{"compound": "Hf3SnS8", "space_group": "P2", "method": "Hartree-Fock", "calculated Eg [eV]": 6.77}